First-principles data

r²SCAN-D4//ωB97X-D3(BJ) run on the gas-phase ion-pair formation e⁻ + SnCl3(NiPr2) → SnCl2(NiPr2)⁺ (as loosely held pieces) + Cl⁻ + e⁻ (remark: not checked against measurements) finished: thermochemical threshold energy at 0 K = 5.41 eV
PW6B95-D3(BJ)//ωB97X-D3(BJ) run on gas-phase ligand exchange between VOCl3 and Si2H6 to form VH(O)Cl2 and SiH3SiH2Cl (remark: not checked against measurements) finished: activation enthalpy at 298 K (from separated reactants, singlet path) = 88.3 kJ/mol
rev-vdW-DF2 run on SiH3SiHSiH3 adsorbed on Si-terminated tetragonal MoSi2(112) precovered with 12.1 O per nm², 1.24 nm² cell (remark: the surface itself rearranges; the layer has a lower arrangement that the search missed; may include a further rebuilding of the surface) finished: net Bader charge on the adsorbate = 0.00 e, work function change on adsorption = -0.74 eV, highest harmonic wavenumber of the adsorbate = 2188 cm-1
binary-encounter-Bethe (BEB) theory on Hartree-Fock orbitals with an ωB97M-V threshold run on gaseous AlMe(Me-amd), name: (N,N'-dimethylacetamidinato)(methyl)aluminium (remark: not checked against measurements) finished: electron-impact ionization rate coefficient (Maxwellian electrons, kT = 2 eV) = 2.1e-15 m³/s, electron-impact ionization rate coefficient (Maxwellian electrons, kT = 3 eV) = 8.7e-15 m³/s, electron-impact ionization rate coefficient (Maxwellian electrons, kT = 5 eV) = 3.7e-14 m³/s, electron-impact ionization rate coefficient (Maxwellian electrons, kT = 10 eV) = 1.6e-13 m³/s
HSE06 on r²SCAN+rVV10 geometries run on Hf0.5Zr0.5O2 with molybdenum on 12.5% of its cation sites and charge-compensating vacancies on 6.25% of its cation sites, in the polar orthorhombic Pca2_1 phase, fully relaxed, one Zr14Hf12Mo4O64 SQS, uniform switching through the tetragonal P4_2/nmc structure (remark: not checked against measurements; the tetragonal structure is distorted) finished: switching barrier = 78.4 meV per formula unit
rev-vdW-DF2 run on PtAl2(331) in Fm-3m, outer planes as cut: Al/Pt/Al/Al at depths of 0.0/0.3/0.7/1.4 Å (remark: not checked against measurements) finished: work function = 4.57 eV
r²SCAN ΔSCF run on InGaZnO4 quenched into the amorphous state at 270 K ps⁻¹, Zn atom (neighbours O at 1.87, 2.00 and 2.12 Å; H at 1.64 Å; nearest metal Ga at 2.95 Å; 1.64 Å from the defect) at interstitial H (charge -1; as H on metal; nearest metals Zn at 1.6 Å, In at 2.1 Å, Ga at 2.3 Å, Ga at 2.9 Å and Ga at 3.0 Å) (remark: not checked against measurements; a learned potential made the glass; usually not the lowest form at this charge; without the cell's charged background, about 0.2 eV higher per unit of positive charge) finished: core-level Zn 2p binding-energy shift (relative to its element's mean in the defect-free film) = 0.05 eV
RPBE//rev-vdW-DF2 run on CHCCCHCHC(a) → CCHCHC(a) + CHC(a) on oxygen-precovered iridium (211) at 5.5 O nm⁻², slab cell with a surface area of 1.09 nm² (remark: not checked against measurements) finished: reaction energy (each species adsorbed separately) = -0.66 eV
PBEsol ΔSCF on r²SCAN geometries run on B4 ZnO, substitutional S on the O site complexed with a Zn monovacancy (S_O–V_Zn), charge 0, atom: Zn with 3 O at 1.97 to 1.98 Å and 1 S at 2.36 Å, 2.0 Å from the defect (remark: such values missed their lab check, which had only other elements) finished: core-level Zn 2p binding-energy shift (relative to the perfect crystal) = 0.25 eV
DFT (r2SCAN) run on zircon-type HfSiO4, O monovacancy complexed with an interstitial H atom (V_O–H_i), most favourable atomic arrangement for each defect charge (remark: not checked against measurements) finished: relaxation volume (charge -1, Fermi level at the valence band top) = -1.4 Å³, relaxation volume (charge -1, Fermi level at the conduction band bottom) = -5.3 Å³, slope of the formation energy with tensile biaxial strain in the (001) plane (charge -1, Fermi level at the valence band top) = 86 meV/%, slope of the formation energy with tensile strain under uniaxial stress along [100] (charge -1, Fermi level at the valence band top, minimum over orientations) = -15 meV/%, slope of the formation energy with tensile strain under uniaxial stress along [100] (charge -1, Fermi level at the valence band top, maximum over orientations) = 97 meV/%
scalar-relativistic MP2 run on two-atom system of uncharged Cu and Kr in free space, lowest state found, impact parameter b = 0, vs. Ecm (remark: not checked against measurements) finished: distance of closest approach (at 1 eV) = 2.031 Å, distance of closest approach (at 3 eV) = 1.783 Å, distance of closest approach (at 10 eV) = 1.527 Å, distance of closest approach (at 30 eV) = 1.285 Å, distance of closest approach (at 100 eV) = 1.019 Å, distance of closest approach (at 300 eV) = 0.803 Å
r²SCAN ΔSCF on r²SCAN+rVV10 geometries run on amorphous Al2O3 with 7.2 OH per nm², F atom (bonded to Cl, and to Al of the surface) of intact adsorbed ClF3, coverage 0.90 per nm² (remark: its lab check passed, but had no case like this; one small patch, and a learned potential made the glass; the surface is metastable, as it has a lower form; at best metastable, as a reacted form is lower) finished: core-level F 1s binding energy (from the vacuum level of the adsorbate-free surface, calibrated to one measured line) = 689.80 eV
r²SCAN + SOC + Boltzmann transport with a constant mean free path run on La3ZrSb5 in P63/mcm, r2SCAN structure (remark: the same calculation in r2SCAN missed its lab check; without dispersion, so weakly bound layers or chains may lie too far apart; may not be converged; so anisotropic that a polycrystal's value can lie far from the mean) finished: apparent carrier density from the size of the mean Hall coefficient at 295 K = 0.834 ×10²² cm⁻³, Hall mobility at 295 K per nm of mean free path = 1.82 cm²/(V s)
transition-state theory on rev-vdW-DF2//r²SCAN+rVV10 run on bare TiN(100), reaction [C4H9S]* + Ru(EtCp)(dmpd) → dmpd* + [C4H9S]Ru(EtCp) (Ru(EtCp)(dmpd) = (2,4-dimethylpentadienyl)(ethylcyclopentadienyl)ruthenium) at a full inhibitor layer of butanethiol (bound by BuSH → C4H9S* + ½ H2; 5.6 per nm²), 1.78 nm² cell, gas at 10 Pa (remark: not checked against measurements; from a constrained structure, not a true saddle; the final products' energy is unknown; the reference layer relaxed to a lower form; with estimated vibrations) finished: log10 of the net rate per site in s⁻¹, ignoring competing reactions (150 °C) = -100.3, log10 of the net rate per site in s⁻¹, ignoring competing reactions (250 °C) = -81.3, log10 of the net rate per site in s⁻¹, ignoring competing reactions (350 °C) = -68.4
r²SCAN+rVV10 run on h-BN-like Al0.75Sc0.25N with 8.33% Y substitution on the cation sublattice, layers constrained to be planar, lattice-matched in plane to wurtzite (0001), biaxially strained by 0%, one SQS supercell (Al32Sc12Y4N48) (remark: not checked against measurements) finished: energy relative to the wurtzite film = 274.9 meV per formula unit
HSE06 on r²SCAN+rVV10 geometries run on layered hexagonal (held flat) GaN with Zr on 18.8% of the cation sites and compensating vacancies on 6.25% of the cation sites, stress-free, one quasi-random Ga36Zr9N48 cell (remark: not checked against measurements) finished: highest filled level relative to the wurtzite phase's (aligned at the anions) = -0.05 eV, lowest empty level relative to the wurtzite phase's (aligned at the anions) = -0.05 eV
DFT-PBEsol run on (101)-oriented alpha-cristobalite SiO2 with 4.9 Q3 Si-OH surface sites per nm², band of the scissor of CH2 bonded to C and Si (one mode per cell) at the reacting site after the step O-H* + Si(nPr)(OMe)3 → O-Si(nPr)(OMe)2* + MeOH, 1.6 nm² per periodic cell (remark: not checked against measurements; the product may have lower forms) finished: infrared intensity (per cell, field normal to the surface) = 5.3 km/mol
ωB97M-V//ωB97X-D3(BJ) run on gas-phase reaction WCl5 + SiH3NHSiH3 → W(N(SiH3)2)Cl4 + HCl, second reactant: a molecular model of an imide bridge; surface modeled: silicon nitride (remark: not checked against measurements; strong spin-orbit coupling is left out) finished: reaction enthalpy at 298 K = -24.3 kJ/mol, Gibbs energy of reaction at 100 °C and 1 bar = -8.6 kJ/mol, Gibbs energy of reaction at 200 °C and 1 bar = -5.0 kJ/mol, Gibbs energy of reaction at 300 °C and 1 bar = -1.7 kJ/mol, Gibbs energy of reaction at 400 °C and 1 bar = 1.5 kJ/mol
LDA on r²SCAN+rVV10 geometries run on freestanding Hf0.5Zr0.5O2 membrane with (001) faces and 6 cation layers, derived from the polar oIII polymorph (Pca2_1), Ps along c, interleaved Hf and Zr atomic layers, each surface carrying 2 H2O and the positive one donating 1 H⁺ to the negative one, counts per 26 Å² cell (remark: not checked against measurements; sensitive to the arrangement of H) finished: vacuum level at the polarization's positive face minus that at its negative face = 0.48 eV
PBE0-D3(BJ) run on gaseous SiEt4 finished: Si-C distance (centre to ligand) = 1.884 Å, intrinsic atomic orbital charge on the central Si = 1.14 e, Bader charge on the central Si = 2.81 e
HSE06 on r²SCAN+rVV10 geometries run on antipolar Pbca HfO2 co-doped with 12.5% Al and 6.25% Ce on the cation sublattice and charge-compensated by 3.12% vacancies on the O sublattice, fully relaxed, single Hf26Al4Ce2O62 SQS (remark: not checked against measurements) finished: energy relative to the polar Pca21 phase = -1.0 meV per formula unit
ωB97X-D3(BJ) run on product complex for the gas-phase protonolysis reaction Ir(CH2CHCH2)(CO)3 + HI → IrI(CO)3 + CH3CHCH2, multiplicity = 1 finished: H-C distance (bond that the reaction forms) = 1.10 Å, H-C Mayer bond order (bond that the reaction forms) = 0.97
RPBE run on cadmium grain-boundary diffusion along the CSL Σ5 (310)[001] symmetric tilt boundary in face-centred cubic copper (remark: the same calculation in r2SCAN missed its lab check) finished: segregation energy from its most stable site in bulk Cu (negative if bound) = -0.88 eV
rev-vdW-DF2 run on subsurface F_i in Al(111), F in its lowest-energy position at 2.15–4.3 Å depth, 2.0 atoms nm⁻² finished: largest displacement of a host atom = 0.31 Å, strain energy of the host lattice = 0.64 eV
LAK on r²SCAN geometries run on amorphous In-Ga-Zn-O (In:Ga:Zn = 1:2:1), O atom (bonded to 1 In and 2 Ga at 1.88 to 2.04 Å), quenched sample no. 4, free of defects (remark: such values missed their lab check; a learned potential made the glass) finished: quadrupole coupling C_Q of ¹⁷O = 3.39 MHz
ωB97X-D3(BJ) run on the product complex of the gas-phase ligand exchange MoCl4 + SiH2I2 → MoCl3I + SiH2ClI, triplet finished: entropy at 298 K and 1 bar relative to the separated reactants = -157.0 J/(mol K), total Hirshfeld charge on the first reactant's atoms = -0.07 e, net spin population on the first reactant's atoms = 1.92
transition-state theory on ωB97M-V//PBE0-D3(BJ) run on gas-phase reaction Ge(OEt)4 → Ge(OH)(OEt)3 + C2H4 (remark: not checked against measurements) finished: log10 of the high-pressure rate constant in s⁻¹ (200 °C) = -14.5, log10 of the high-pressure rate constant in s⁻¹ (300 °C) = -9.5, log10 of the high-pressure rate constant in s⁻¹ (400 °C) = -6.0
PW6B95-D3(BJ)//ωB97X-D3(BJ) run on reactant complex of the gas-phase ligand exchange Ni(tmeda)Cl2 + BH3 → NiH(tmeda)Cl + BH2Cl, triplet; tmeda: tetramethylethylenediamine (remark: not checked against measurements) finished: enthalpy at 298 K relative to the separated reactants = -65.4 kJ/mol
hybrid DFT (HSE06) run on cubic InP in F-43m, indium–phosphorus divacancy (V_In–V_P), charge -1, spin 1/2, about C3v symmetry, nucleus: In with 4 P at 2.55 to 2.58 Å, 4.06 Å from the atom with the most spin, mean of 3 alike (remark: this charge is never the stable one) finished: net spin on the atom (in its Voronoi cell) = 0.009 electrons, net s spin on the atom (in its PAW sphere) = 0.002 electrons, net p spin on the atom (in its PAW sphere) = 0.005 electrons, net d spin on the atom (in its PAW sphere) = 0.002 electrons
PBEsol on r²SCAN+rVV10 geometries run on a free-standing (100) film of 8 cation layers cut from tetragonal (P42/nmc) HfO2, indexed on a 3.6 × 3.6 × 5.2 Å cell, 1×2 cell, bare (remark: not checked against measurements; it may have no barrier to the lower form; only metastable) finished: surface energy (mean of both faces) = 1.54 J/m², energy relative to the bulk monoclinic (P21/c) phase = 577.4 meV per cation, magnitude of the difference between its faces' vacuum levels = 0.44 eV
DFT-PBEsol run on polar orthorhombic (Pca21) HfO2 with Al on 6.25% of the cation sites and F on 3.12% of the anion sites, stress-free, one quasi-random Hf30Al2O62F2 cell, uniform polarization reversal with oxygen crossing the cation planes, through Pbcm (remark: not checked against measurements) finished: switching barrier = 152.0 meV per formula unit, energy of the reversed state relative to the start, with the dopants left in place = 5.6 meV per formula unit, spontaneous polarization (half the charge switched along c) = 71.1 μC/cm²
LAK on r²SCAN geometries run on amorphous In-Ga-Zn-O (In:Ga:Zn = 1:3:6), H atom (neighbours Ga at 1.57 Å (which has 3 O); nearest O at 2.65 and 2.81 Å; H at 1.70 Å) at an O vacancy holding two H (charge +2; as one H on metal and a hydroxyl; the missing O was bonded to 1 In, 1 Ga and 1 Zn; nearest metals Ga at 2.1 Å, Zn at 2.5 Å, In at 2.7 Å, Zn at 3.3 Å and Ga at 3.5 Å) (remark: such values missed their lab check, which had only other elements; a learned potential made the glass) finished: quadrupole coupling C_Q of ²H = 0.072 MHz, field-gradient asymmetry η = 0.18